With transition-state theory on optB88-vdW//r²SCAN+rVV10 (no better than guessing on published processes), we obtain for the initial uptake of Si3H8 with no inhibitor on clean Ge(100)-p(2×2) with buckled dimers vs. amorphous SiO2 with 4.1 OH/nm² (precursor partial pressure 10 Pa) (remark: r2SCAN+rVV10 missed its lab check on sticking probabilities; first steps on ideal surfaces, not a film's selectivity; one patch of a glass that a learned potential made; the limits are for a further step that takes 1 s or no time; the slab has a lower form; this approach missed its lab check on selectivity) a log10(uptake rate on bare Ge / uptake rate on SiO2) at 500 °C (lower bound) of 3.5, a log10(uptake rate on bare Ge / uptake rate on SiO2) at 600 °C (lower bound) of 2.3, a log₁₀ of the bare Ge to SiO2 uptake-rate ratio at 500 °C (upper limit) of 5.6 and a log₁₀ of the bare Ge to SiO2 uptake-rate ratio at 600 °C (upper limit) of 5.0.